Computed values

Sr4Pt4InGaSn6 [P1]
functional: DFT-r2SCAN
remark: doubtful: it includes the strain energy of another functional's geometry
energy relative to the composition-weighted average of Sr2Pt2InSn3 and Sr2Pt2GaSn3 in their Cm forms: 1.488 meV/atom